Computed values

Task: estimate the optB88-vdW result for Cu at the Ir position (Cu_{Ir}) in Ca3Ir4Si4 (I-42m, tetragonal) (1 out of 12) (remark: doubtful: it includes the strain energy of another functional's geometry).
Answer: substitutional energy 1.32 eV

Task: estimate the vdW-DF3-opt1 result for BaInTaO5 (C2/c, monoclinic).
Answer: computed Eg^dir 2.627 eV

Q: What does HSE06 give for neutral antisite Si on the Mo sublattice (Si_{Mo}) (site 1 of 3) in MoSiC2 (P1, triclinic) (24-atom simulation cell)?
A: The DOS within ~0.4 eV of EF is 0.180 states/eV per atom.

Task: estimate the AM05 result for Sc at the Al position (Sc_{Al}) in PdAl2 (Fm-3m, cubic) (1 out of 16) (remark: doubtful: it includes the strain energy of another functional's geometry).
Answer: substitutional energy 0.10 eV

Q: What does LAK give for Mg4SeO3 (Pm-3m) (remark: doubtful: the cell and its end members may not have kept one structure)?
A: The mixing energy relative to MgO and MgSe in the Fm-3m structure is 562.2 meV/atom.

Task: estimate the LAK result for Li2CN2 (I4/mmm).
Answer: computed band-gap energy 3.75 eV

Q: What does r2SCAN give for Cu3AlTe4 (I-42m)?
A: The DOS within ~0.4 eV of EF is 0.559 states/eV per atom.

Q: What does HSE06 give for neutral antisite Ti on the Mo sublattice (Ti_{Mo}) (site 2 of 2) in TiMo3Te8 (Cm, monoclinic) (24-atom simulation cell)?
A: The DOS within ~0.4 eV of EF is 0.295 states/eV per atom.